DFT results

| formula | symmetry | case | functional | remark | result |
|---|---|---|---|---|---|
| amorphous indium gallium zinc oxide with an atomic ratio of In:Ga:Zn = 1:1:4 | - | Zn atom (bonded to 4 O at 1.95 to 2.09 Å), quenched sample no. 4, free of defects | LAK on r²SCAN geometries | such values missed their lab check; a learned potential made the glass | quadrupole coupling C_Q of ⁶⁷Zn -18.4 MHz |
| fluorinated m-HfO₂(1̄11) with 18.3 F/nm² | - | reaction Hf* + 4 F* + 2 SiH4(g) → Hf vacancy + HfH2F2(g) + 2 SiH3F(g) at a top Hf atom (originally bonded to already come out onto the surface, 6.3 Å from its site, and has 6 F), restructured surface, 1.31 nm² supercell | RPBE//r²SCAN+rVV10 | r2SCAN+rVV10 missed its lab check on which materials etch; the surface has many rebuilt forms, and lower ones may exist; the surface is metastable, as it has a lower form | overall reaction energy per atom removed 3.26 eV |
| protolytic elimination of HCl from RhCl₃ + HI to form RhCl₂I in the gas phase | - | - | ωB97M-V//ωB97X-D3(BJ) | this method missed its lab check on transition metals' reaction enthalpies; a ground state's spin is unsure | reaction enthalpy at 298 K -49.1 kJ/mol; Gibbs energy of reaction at 100 °C and 1 bar -53.0 kJ/mol; Gibbs energy of reaction at 200 °C and 1 bar -53.9 kJ/mol; Gibbs energy of reaction at 300 °C and 1 bar -54.9 kJ/mol; Gibbs energy of reaction at 400 °C and 1 bar -55.9 kJ/mol |
| reaction MoOCl4* + SiH3* → MoOCl3* + SiH3Cl* on Si-terminated hexagonal MoSi2(10-11) | - | - | rev-vdW-DF2 | this method missed its lab check; close to its periodic image, so may depend on the cell's size; only an estimate, as no saddle converged; further bonds break past the saddle | activation barrier from the separately adsorbed reactants 1.72 eV |
| a-In-Ga-O (In:Ga = 2:1) containing an H_i defect | - | model 3 (180 atoms/cell) | r²SCAN + transition-state theory | a learned potential made the glass; the activation energy is too high, to judge by measurements | log10 of the defect's diffusivity in cm²/s (charge +1, at 100 °C) -19.9; log10 of the defect's diffusivity in cm²/s (charge +1, at 200 °C) -15.9; log10 of the defect's diffusivity in cm²/s (charge +1, at 300 °C) -13.3; log10 of the defect's diffusivity in cm²/s (charge +1, at 400 °C) -11.4 |
| cadmium-doped Hf₀.₅Zr₀.₅O₂, monoclinic P21/c polymorph, 6.25% cation-site substitution, 3.12% of O sites vacant as compensation | - | relaxed lattice parameters and positions (zero stress), one Hf₁₅Zr₁₅Cd₂O₆₂ SQS, no configurational averaging | r²SCAN+rVV10 | - | effective coordination number of Cd 5.4; mean bond length of Cd 2.251 Å; effective coordination number of Hf 6.6; mean bond length of Hf 2.123 Å; effective coordination number of Zr 6.5; mean bond length of Zr 2.134 Å |
| a 3-layer stack of MoS2 in AbA BcB AbA stacking | - | sites lettered from the bottom, anions in capitals, in an applied vertical field D/ε0, positive upward, atoms held fixed | rev-vdW-DF2 | not checked against measurements | out-of-plane electronic polarizability per area over ε0 (slope of the potential step against the field) 15.69 Å |
| the second transition state in the aqueous oxidation of the Si-P bond of SiH2(OH)-PH2 (a cluster model of phosphorus-doped silicon) by HO2⁻ | - | 3 further explicit waters, etchant at 1 mol/L, multistep oxidation; at this point: P-O forms, Si-P breaks, O-O breaks and H transfer | B3LYP-D4/C-PCM | - | Si-P distance (bond to the leaving group) 2.502 Å; magnitude of the imaginary frequency 436 cm-1 |
| bis(1-dimethylamino-2-propoxo)copper adsorbed on α-cristobalite SiO2(101) with 4.9 single silanols per nm² | - | coverage 0.61 per nm², intact | r²SCAN+rVV10 | - | shortest bond from adsorbate Cu to surface H 2.31 Å; shortest hydrogen bond (O-H···O, from the surface's H to the acceptor) 1.52 Å; largest change in Cu-O bond length on adsorption 0.039 Å; largest change in C-O bond length on adsorption 0.032 Å; largest change in Cu-N bond length on adsorption 0.018 Å |
| amorphous Si₃N₄ slab terminated by NH₂ (4.3 nm⁻²) and NH (4.3 nm⁻²) | - | C atom (in C7H6O; bonded to H and 2 C; one of 5 alike) of reacted benzaldehyde (inserted into a surface Si-N bond), adsorption density 0.86 nm⁻² | PBEsol ΔSCF on r²SCAN+rVV10 geometries | its lab check passed, but had no case like this; one small patch, and a learned potential made the glass; the surface is metastable, as it has a lower form; other products may be lower | core-level C 1s binding energy (from the vacuum level of the adsorbate-free surface, calibrated to one measured line) 289.57 eV |
| amorphous InGaZnO4 | - | Ga atom (bonded to 5 O; 3.81 Å from the defect) at interstitial H (charge +1; as a hydroxyl; nearest metals Zn at 2.5 Å, Zn at 2.5 Å, In at 2.6 Å, In at 2.8 Å and In at 3.1 Å) | r2SCAN | such values missed their lab check; a learned potential made the glass; includes a lasting rearrangement of the glass | quadrupole coupling C_Q of ⁷¹Ga -13.1 MHz; field-gradient asymmetry η 0.34 |
| the gas-phase ion-pair formation e⁻ + GeH3Me → GeH3⁺ + CH3⁻ + e⁻ | - | - | r²SCAN-D4//ωB97X-D3(BJ) | not checked against measurements | thermochemical threshold energy at 0 K 11.35 eV |
| clean NiSi(010) surface (indexed in Pnma with b as the shortest axis) | - | F atom (bonded to Mo; 4.3 Å above the adsorbate-free surface's top heavy atom; one of 2 alike) of intact adsorbed MoF6, adsorption density 0.89 nm⁻² | RPBE ΔSCF on r²SCAN+rVV10 geometries | not checked against measurements; the thin slab distorts; the surface is metastable, as it has a lower form; partly dissociated, with a bond stretched by over 18%; at best metastable, as a reacted form is lower; a charge-transfer final state, so the main line may lie higher | core-level F 1s binding-energy shift (relative to F bonded to Mo in gaseous MoF6, after adding the adsorbate-free surface's work function) -4.35 eV |
| amorphous indium gallium zinc oxide with an atomic ratio of In:Ga:Zn = 1:3:2 | - | O atom (bonded to 2 Ga and 2 Zn; 2.77 Å from the defect) at interstitial H (charge -1; as H on metal; nearest metals Zn at 1.6 Å, Ga at 2.2 Å, Zn at 2.7 Å, Ga at 2.9 Å and In at 3.0 Å) | HSE06 on r²SCAN geometries | such values missed their lab check; a learned potential made the glass; usually not the lowest form at this charge | quadrupole coupling C_Q of ¹⁷O 2.89 MHz |
| wurtzite GaN | P63mc | interstitial Ir, net spin 1 μB at charge 0 and 0 μB at charge -1 | HSE06 | such values missed their lab check | emission width at 0 K (hole capture at charge -1) 0.43 eV |
| Ta–Tl pair (neutral atoms, isolated) | - | lowest-lying state found, taken as positive with the positive pole at Tl | scalar-relativistic r²SCAN | - | dipole moment (1 Å apart) -3.69 D; dipole moment (1.1 Å apart) -2.06 D; dipole moment (1.2 Å apart) -2.81 D; dipole moment (1.3 Å apart) -3.34 D; dipole moment (1.4 Å apart) -3.42 D; dipole moment (1.5 Å apart) -3.12 D |
| O vacancy with two H inside, in amorphous InZnO (cation ratio In:Zn = 1:3) | - | site average, EF at the conduction-band edge, referenced to ½O₂ and ½H₂ | HSE06 (relaxed in HSE06) | a learned potential made the glass; not checked against measurements | formation energy (charge +2) 2.16 eV; formation energy (charge 0) 3.72 eV |
| Ta in hcp Ru at the symmetric tilt grain boundary with boundary plane (112̄4) and rotation axis [11̄00] | - | 1 solute atom per 0.65 nm² | r2SCAN | only its sign was checked against measurements; the host has moments that may be an artifact | Rice-Wang change in the work of separation per solute atom (negative if embrittling) (solute left where the cleavage finds it) 0.08 eV; change in the work of separation per area (solute left where the cleavage finds it) 0.02 J/m² |
| zinc blende gallium phosphide | F4̄3m | In dopant on a Ga site (In_{Ga}), uncharged | r2SCAN | - | distance from In to P (the 4 nearest P) 2.50 Å; stretching force constant between In and P (the 4 nearest P) 6.9 eV/Å² |
| boron-doped wurtzite Al₀.₇₅Sc₀.₂₅N (8.33% of cation sites) | - | (0001)-oriented film at -3% biaxial strain, single Al₃₂Sc₁₂B₄N₄₈ special quasirandom structure, lowest unconstrained polarization-switching path found for 48 formula units | r²SCAN+rVV10 | - | volume per cation site (at the transition state) 21.51 Å³; c/a ratio (at the transition state) 1.651; calculated band gap (at the transition state) 3.48 eV |
| 2H-molybdenum ditelluride | P6₃/mmc | C interstitial (Cᵢ) | DD-RSH-CAM | a lower state may be missing; a charge may not be stable; this method missed its lab check | transition level above valence band (+2/+1) 0.20 eV; transition level below conduction band (+2/+1) 0.94 eV; transition level above valence band (+1/0) 0.28 eV; transition level below conduction band (+1/0) 0.86 eV |
| O-vacancy defect in a-In-Ga-Zn-O of metal composition In:Ga:Zn = 4:2:3 (atomic) | - | - | HISS + transition-state theory with r²SCAN prefactors | a learned potential made the glass; not checked against measurements | standard deviation over samples of the activation energy of the defect's diffusivity (charge +2, 100 to 400 °C) 0.29 eV |
| aqueous cleavage of the Si-C bond of Si(OH)3-CH=CH2 (a cluster model of a low-k film, as made or after a plasma) by F⁻ | - | 1 M etchant, 3 more waters treated explicitly, associative channel | ωB97M-V/SMD//B3LYP-D4 | this method missed its lab check; the change with temperature is unreliable | Gibbs energy barrier at 80 °C (largest rise from the reactants or any minimum reached first) 153.0 kJ/mol; log10 of the Eyring rate per bond in s⁻¹ (80 °C, 1 mol/L of etchant) -9.8 |
| Si(100)-(2×1):H surface (initially one H per dimer atom) with HCl added at a coverage of 2.5 nm⁻² | - | recoil ejection of Cl from the surface, T = 0 K, cell area A = 1.18 nm², outward recoil ⊥ surface, outermost Cl bound to 1 surface Si | r2SCAN | - | length of its Cl-Si bond to the surface (before the kick) 2.05 Å; Bader charge of the kicked Cl (before the kick) -0.75 e |
| trigonal Te | P3121 | interstitial Zn, with the pure elements as reservoirs | rev-vdW-DF2 with HSE06 band edges | an unsure finite-size correction; a lower state may be missing; not checked against measurements | formation energy with Fermi level in mid gap 0.54 eV; most stable charge with Fermi level in mid gap 2 e |
| gas-phase reaction Si(CH3)3(OCH3) + Si(NH2)4 → Si(CH3)3(NHSi(NH2)3) + CH3OH | - | second reactant: a molecular model of an amino group; surface modeled: silicon nitride | ωB97X-D3(BJ) | - | Si-O distance (reacting bond in the first reactant) 1.66 Å; Si-O Mayer bond order (reacting bond in the first reactant) 1.12; Hirshfeld charge on the Si in the first reactant 0.43 e; H-N distance (reacting bond in the second reactant) 1.01 Å; H-N Mayer bond order (reacting bond in the second reactant) 0.95 |
| amorphous In-Ga-Zn oxide (In:Ga:Zn = 1:1:2) | - | O atom (bonded to 1 In and 3 Zn; 3.44 Å from the defect) at an O vacancy (charge +2; the missing O was bonded to 1 In, 1 Ga and 2 Zn; nearest metals Zn at 2.4 Å, Zn at 2.4 Å, Ga at 2.6 Å, Zn at 3.3 Å and Ga at 3.4 Å) | LAK on r²SCAN geometries | such values missed their lab check; a learned potential made the glass; includes a lasting rearrangement of the glass | quadrupole coupling C_Q of ¹⁷O -2.70 MHz |
| gas-phase ion-pair formation e⁻ + SiMe2(NEt2) → SiMe2⁻ + NEt2⁺ (rearranged) + e⁻ | - | - | B2GP-PLYP-D3(BJ)//ωB97X-D3(BJ) | not checked against measurements | thermochemical threshold energy at 0 K 7.59 eV |
| one Mn dopant at a first-layer Ir lattice site of the Ir(111) slab | - | - | rev-vdW-DF2 | - | height of Mn above the clean surface's top atoms 0.07 Å; displacement of Mn from the lattice site 0.07 Å; distance from Mn to the nearest Ir 2.73 Å; Bader charge of Mn 0.80 e; change in the slab's magnetic moment 2.7 μB; largest displacement of a host atom 0.02 Å |
| the reaction Ti(Cp)* → Ti(cyclo[CCHCHCHCH])* + H* on N/Ti-terminated TiN(100) | - | - | harmonic transition-state theory on rev-vdW-DF2 | this method missed its lab check on barriers | log10 of the forward rate constant in s⁻¹ (200 °C) -1.5; log10 of the forward rate constant in s⁻¹ (300 °C) 0.9; log10 of the forward rate constant in s⁻¹ (400 °C) 2.6; log10 of the backward rate constant in s⁻¹ (300 °C, per site at unit coverages) 8.4 |
| SiO₂/Si(001) interface (model 3) | - | Si dangling bond (backed by three Si, a centre of the Pb family) near the interface, 0.9 Å into the Si from interface 1, total charge 0, reaction: Si• + H2 → Si-H + H | r²SCAN+rVV10 + transition-state theory with a kT/h prefactor | one path at one site in one model; the released atom ends up bonded, not free; the same calculation in HSE06 missed its lab check | log10 of the zero-point-corrected forward rate per second (at 125 °C) 0.3; log10 of the zero-point-corrected forward rate per second (at 400 °C) 5.7; log10 of the zero-point-corrected reverse rate per second (at 125 °C) 6.8; log10 of the zero-point-corrected reverse rate per second (at 400 °C) 9.5 |
| Al(CH₃)₂Cl_ads → Al(CH₃)Cl_ads + CH₃_ads on CuAl₂(001) (θ phase, Al termination, 21.9 preadsorbed Cu/nm²) | - | lateral cell area: 1.46 nm² | harmonic transition-state theory on rev-vdW-DF2 | this method missed its lab check on clean surfaces' barriers; the layer has a lower arrangement that the search missed; the barrier may be too high, as the path starts above the reactants' lowest state; the surface itself rearranges; counts from the reactant's rearranged layer; the top may be too high, as its layer is in a higher form than the reactant's; the layer is metastable; may be too fast, as any rise to the separated fragments isn't counted | log10 of the reaction probability per collision from the gas (300 °C) 0.0 |